DFT results

r2SCAN meta-GGA gives CoIr2Al4 [R-3m, No. 166] a total DOS at the Fermi energy calculated with SOC of 0.45 per eV per atom and a cohesive energy including spin-orbit coupling of 5.32 eV per atom.

r2SCAN meta-GGA predicts that TaNb3Mn4 [P4/mmm] has a total DOS at the Fermi energy calculated with SOC of 0.29 per eV per atom and a cohesive energy including spin-orbit coupling of 4.96 eV per atom.

r2SCAN meta-GGA gives Ta3Nb3Rh2 [Pmm2] a total DOS at the Fermi energy calculated with SOC of 0.47 per eV per atom and a cohesive energy including spin-orbit coupling of 6.86 eV per atom.

r2SCAN+rVV10 predicts that In2Po5 [C2/m] has a total DOS at the Fermi energy calculated with SOC of 0.004 per eV per atom.